DFT results

Q: What does r2SCAN+U give for orthorhombic NiTi<sub>11</sub>O<sub>24</sub> (Cmmm)?
A: The elastic shear modulus is 118 GPa and the Young modulus is 302 GPa.